Calculated properties

Crystal  Theory  d<sub>max</sub>(Br-Si) within the adsorbate [Å]
SiBr<sub>4</sub> adspecies on the Si termination of C54 TiSi<sub>2</sub>(111)  rev-vdW-DF2  2.22